Task: estimate the r2SCAN molecular dynamics result for one impact of a neutral 50 eV Ar atom on bare Si0.5Ge0.5(100), with buckled dimers (p(2×2)) (incident at 55° from the normal, on a line that passes 1.65 Å from Ge at the top and 1.99 Å from Ge 1.5 Å below the top, slab at 0 K, depths below the host's highest atom, negative above it) (remark: one trajectory, not a mean).
Answer: projectile depth d(t = 121.2 fs) -4.27 Å

Q: What does r2SCAN molecular dynamics give for one impact of a neutral 25 eV He atom on Cl-terminated Si(100)-(2×1) (one Cl per dimer atom) (incident along the normal, aimed at a point 0.1 Å from the highest Si atom, on a line that passes 0.75 Å from Cl 1.9 Å above the top and 0.10 Å from Si at the top, slab at 0 K, depths below the host's highest atom, negative above it) (remark: one trajectory, not a mean)?
A: The projectile depth d(t = 13.4 fs) is -1.70 Å, the projectile depth d(t = 15.9 fs) is -1.38 Å, the projectile depth d(t = 26.3 fs) is 0.02 Å, the projectile depth d(t = 29.4 fs) is 0.13 Å, the projectile depth d(t = 38.7 fs) is -0.05 Å and the projectile depth d(t = 49.1 fs) is -0.96 Å.

Q: What does r2SCAN molecular dynamics give for one impact of a neutral 25 eV Xe atom on clean (111)-oriented copper surface (incident along the normal, on a line that passes 0.71 Å from Cu at the top and 1.90 Å from Cu at the top, slab at 0 K, depths below the host's highest atom, negative above it) (remark: one trajectory, not a mean)?
A: The projectile depth d(t = 60 fs) is -1.11 Å, the projectile depth d(t = 100.9 fs) is -0.53 Å, the projectile depth d(t = 230.2 fs) is -1.05 Å, the projectile depth d(t = 334.4 fs) is -2.92 Å, the projectile depth d(t = 391.3 fs) is -4.21 Å and the projectile depth d(t = 478.9 fs) is -6.14 Å.

Q: What does r2SCAN molecular dynamics give for one impact of a neutral 25 eV H atom on amorphous SiO2 with 1.4 free OH per nm² (incident along the normal, on a line that passes 0.34 Å from O 0.6 Å below the top and 1.46 Å from Si 1.2 Å below the top, slab at 0 K, depths below the host's highest atom, negative above it) (remark: the slab is thin for this impact; one trajectory, not a mean; a learned potential made the glass)?
A: The projectile depth d(t = 5.2 fs) is 0.42 Å, the projectile depth d(t = 6.2 fs) is 0.49 Å, the projectile depth d(t = 15.8 fs) is 1.17 Å, the projectile depth d(t = 26.4 fs) is 3.77 Å, the projectile depth d(t = 37.8 fs) is 8.43 Å and the projectile depth d(t = 48 fs) is 12.24 Å.

Q: What does r2SCAN molecular dynamics give for one impact of a neutral 25 eV Ar atom on amorphous HfO2 with 6.7 OH per nm² (incident along the normal, on a line that passes 1.81 Å from H 0.8 Å below the top and 1.95 Å from O 1.2 Å below the top, slab at 0 K, depths below the host's highest atom, negative above it) (remark: one trajectory, not a mean; a learned potential made the glass)?
A: The projectile depth d(t = 176.4 fs) is -3.30 Å.

Task: estimate the r2SCAN molecular dynamics result for one impact of a neutral 25 eV Ne atom on clean (110)-oriented tungsten surface (incident along the normal, on a line that passes 0.87 Å from W at the top and 0.84 Å from W 2.1 Å below the top, slab at 0 K, depths below the host's highest atom, negative above it) (remark: one trajectory, not a mean).
Answer: projectile depth d(t = 0.8 fs) -3.72 Å, projectile depth d(t = 5 fs) -3.07 Å, projectile depth d(t = 9.3 fs) -2.42 Å, projectile depth d(t = 13.5 fs) -1.77 Å, projectile depth d(t = 18.3 fs) -1.14 Å and projectile depth d(t = 20.5 fs) -0.98 Å